CaCuSiGe2 (I4mm, tetragonal) by DFT-r2SCAN → E_form -0.3 eV per atom
Cs2YbCl4 (I4/mmm, tetragonal), under biaxial strain of +1.5% in the (001) plane by r2SCAN50 (remark: doubtful: the step to a band edge, which was taken from another method's bands, may not hold here) → theoretical band gap Eg 6.9 eV
BeCdZn4S2TeSe3 (P1, triclinic) by DFT-PBEsol → orientationally averaged effective hole mass (harmonic average) 0.284 mₑ, GH 28.92 GPa, VRH Young's modulus 75.56 GPa, maximum phonon frequency at Γ (simulation cell) 497.3 cm⁻¹, enthalpy of mixing ΔH_mix from the C2 end members Be2Zn4S2TeSe3 and Cd2Zn4S2TeSe3 -7.660 meV/atom, ν_VRH 0.306
ScInGa2N4 (C2/m, monoclinic) by DFT-HSE06 → theoretical band gap Eg 2.8 eV
Pb5S2Se3 (I4/mmm, tetragonal) by DFT-PBEsol → second-order elastic constant C33 142.0 GPa, second-order elastic constant C44 18.03 GPa, ν_VRH 0.266, longitudinal acoustic velocity (polycrystalline average) 3.463 km s⁻¹, vt (polycrystal) 1.956 km s⁻¹, θD^el 214.9 K
Ta4P4Te3Se (C2, monoclinic) by DFT (LDA) (remark: doubtful: it includes the strain energy of another functional's geometry) → enthalpy of mixing ΔH_mix from the Immm end members TaPSe and TaPTe 16.30 meV/atom
V3Re (Cmmm, orthorhombic) by DFT (LDA) → near-Fermi-level density of states (DOS, window half-width ≈ 0.4 eV) 0.872 states/eV per atom
La2Zn2PSbO2 (P4mm), +3% uniaxial strain along [100] by DFT-r2SCAN (remark: doubtful: the gap is so narrow that the bands may be crossed or inverted) → theoretical direct band gap 0.099 eV
HfTa2N (P4/nmm, tetragonal) by PET-OMat-S (machine-learned potential) → lowest zone-center optical phonon frequency (negative if imaginary) 73.63 cm⁻¹
Cd4In6O12Te (I-43m) by DFT-r2SCAN → D_calc 5.231 g/cm3, average nearest-neighbor distance 2.106 Å, length of lattice vector a 9.746 Å, average distance between Cd and its 3 nearest neighbours 2.192 Å
Ba3Ga3Ge2SbO14 (P321, trigonal) by SevenNet-l3i5+D3(BJ) (machine-learned potential) → E_form -2.2 eV per atom
Rb3Al2GaBi3H3 (R3, rhombohedral), uniaxial [1-100] strain of +3%, laterally clamped by DSH → theoretical band gap Eg 0.8 eV